Simulation summary

DFT-PBEsol gives neutral Sc on the Ir site (4-fold site) in Ir5Sc2B2Si (P4/mbm, #127) (40-atom cell, from the pure elements) a formation energy of 1.59 eV. DFT-r2SCAN predicts that neutral B on the Ga site in AlGaBP3 (P3m1, #156) (54-atom cell, from the pure elements) has a formation energy of 0.45 eV.